Computed values

| Crystal | System | Theory | Remark | T_max of the ALD window (temperature scan from 50 to 400 °C) [°C] |
|---|---|---|---|---|
| thermal Co ALD on Co(0001) with Co(iPr-amd)2 as the precursor and O3 as the co-reactant | doses: 10 Pa for 2 s then 100 Pa for 10 s, with 5 s purges, iPr-amd: N,N'-diisopropylacetamidinate | a mean-field microkinetic model on r2SCAN+rVV10//rev-vdW-DF2 (worse than guessing on published processes) | this model missed its lab check; the growth of metal is probably false, as such processes give oxides; the precursor already loosens a ligand as it lands; the model has no sink for the precursor's carbon, so any that stays limits growth; no sign that the precursor is stable; the precursor may be bound too weakly, as this method favours another spin; saturation is unsure, as dense layers rebuild the surface | 400 |
| thermal W ALD on a W(110) surface with Cp2WH2 as precursor and O3 as co-reactant | doses: 10 Pa for 2 s then 100 Pa for 10 s, with 5 s purges | a mean-field microkinetic model on RPBE//rev-vdW-DF2 (worse than guessing on published processes) | this model missed its lab check; the growth of metal is probably false, as such processes give oxides; the precursor already loosens a ligand as it lands; the model has no sink for the precursor's carbon, so any that stays limits growth; no sign that the precursor is stable; saturation is unsure, as dense layers rebuild the surface | 400 |